PtSi in Pnma, (001) surface, outer planes as cut: Pt/Si/Si/Pt at depths of 0.0/0.7/1.7/2.3 Å, axes: 5.7 × 3.6 × 6.0 Å | rev-vdW-DF2 (remark: not checked against measurements) | surface energy per unit area 2.1 J/m^2